r2SCAN+rVV10 gives Mo2N(001) (I4_1/amd) on a HfO2(111) (Fm-3m) substrate (remark: this method failed a lab check: work of separation) a work of separation of 1.86 J/m². r2SCAN+rVV10 gives FeRh(100) (Pm-3m) on an YSi2(001) (I4_1/amd) substrate a work of separation of 4.20 J/m², a shortest distance across of 2.25 Å and a contact potential of -0.36 eV. r2SCAN+rVV10 predicts that YbSi2(10-11) (P6/mmm) on a ScPt3(110) (Pm-3m) substrate has a work of separation of 4.07 J/m², a shortest distance across of 2.29 Å and a contact potential of -0.65 eV. r2SCAN+rVV10 predicts that CaCl2(100) (Pnnm) on a WS2(0001) (P6_3/mmc) substrate has a work of separation of 0.14 J/m², a shortest distance across of 3.32 Å and an interface dipole of 0.58 eV. r2SCAN+rVV10 gives CuGaSe2(110) (I-42d) on a ZnSiAs2(110) (I-42d) substrate a work of separation of 1.45 J/m², a shortest distance across of 2.34 Å and an interface dipole of -0.03 eV. r2SCAN+rVV10 predicts that HfTe2(0001) (P-3m1) on an In2Ge2O7(110) (C2/m) substrate (remark: this method failed a lab check: work of separation) has a work of separation of 0.41 J/m². r2SCAN+rVV10 predicts that TaVO5(100) (Pnma) on a TiO2(101) (P4_2/mnm) substrate has a work of separation of 0.58 J/m², a shortest distance across of 1.81 Å and an interface dipole of 0.61 eV. r2SCAN+rVV10 predicts that P63/mmc PtSn(10-10) on Pm-3m LaZn(100) has a work of separation of 2.44 J/m², a shortest distance across of 2.98 Å and a contact potential of 1.66 eV. r2SCAN+rVV10 gives P4/mbm V3B2(110) on F-43m BN(110) (remark: this method failed a lab check: work of separation) a work of separation of 3.52 J/m². r2SCAN+rVV10 predicts that La2O3(0001) (P-3m1) on a SrIn2O4(001) (Pnma) substrate has a work of separation of 1.27 J/m², a shortest distance across of 2.16 Å and an interface dipole of 0.60 eV. r2SCAN+rVV10 gives Cu3PSe4(110) (Pmn2_1) on a MnF2(100) (P4_2/mnm) substrate a work of separation of 0.29 J/m², a shortest distance across of 2.76 Å and an interface dipole of -0.64 eV. r2SCAN+rVV10 gives Pm-3m Pd3Sn(110) on R-3c AlF3(10-14) (remark: this method failed a lab check: work of separation) a work of separation of 0.53 J/m². r2SCAN+rVV10 predicts that SrMg(100) (Pm-3m) on a Cu2CdGeSe4(001) (I-42m) substrate (remark: this method failed a lab check: work of separation) has a work of separation of 2.67 J/m². r2SCAN+rVV10 predicts that TiO2(112) (I4_1/amd) on a HfO2(100) (P4_2/nmc) substrate has a work of separation of 1.29 J/m², a shortest distance across of 1.73 Å and an interface dipole of 0.94 eV. r2SCAN+rVV10 predicts that Sb2Te(0001) (P-3m1) on an Ag2GeS3(010) (Cmc2_1) substrate (remark: this method failed a lab check: work of separation) has a work of separation of 0.34 J/m². r2SCAN+rVV10 gives R3m MoS2(0001) on Pca21 Bi2MoO6(100) a work of separation of 0.34 J/m², a shortest distance across of 2.91 Å and an interface dipole of -0.32 eV. r2SCAN+rVV10 gives ZnSnSb2(100) (I-42d) on a CaO2(001) (I4/mmm) substrate a work of separation of 0.80 J/m², a shortest distance across of 1.86 Å and an interface dipole of -0.93 eV. r2SCAN+rVV10 gives Tl(0001) in contact with Ni2B(101) a work of separation of 2.06 J/m², a work of adhesion (at most twice the metal's surface energy) of 0.94 J/m², a contact angle of 0 degrees and a spacing of 1.91 Å. r2SCAN+rVV10 predicts that Fm-3m Th(100) on P63mc ZnS(10-10) [4H polytype] (remark: this method failed a lab check: work of separation) has a work of separation of 1.80 J/m². r2SCAN+rVV10 predicts that ZrB12(100) (Fm-3m) on a ThP(100) (Fm-3m) substrate has a work of separation of 2.29 J/m², a shortest distance across of 1.97 Å and a contact potential of 1.99 eV. r2SCAN+rVV10 predicts that Si(100) (Fd-3m) on a Mg3NF3(100) (Pm-3m) substrate has a work of separation of 1.07 J/m², a shortest distance across of 1.84 Å and an interface dipole of 2.15 eV. r2SCAN+rVV10 predicts that BaTiO3(100) (Amm2) on a CdZnTe2(001) (P-4m2) [zincblende (100)] substrate has a work of separation of 0.64 J/m², a shortest distance across of 2.06 Å and an interface dipole of -0.74 eV. r2SCAN+rVV10 predicts that I4/mmm Gd2BiO2(101) on Fm-3m Na2Se(110) (remark: this method failed a lab check: work of separation) has a work of separation of 0.67 J/m². r2SCAN+rVV10 gives SrMg2As2(10-11) (P-3m1) on an InGaN2(110) (Pmc2_1) [wurtzite (10-10)] substrate a work of separation of 1.33 J/m², a shortest distance across of 2.04 Å and an interface dipole of -1.13 eV.